Zn3S2Te (No. 119) (-0.5% [001] uniaxial strain) was studied in r2SCAN, where its volume per atom equals 22.3 Å³ per atom.